First-principles data

## In3ClF2 [R3], carriers: holes
HSE results
min[E_VB1(k) − E_VB2(k)] for the top two valence bands near the VBM (HSE06): 0.01 eV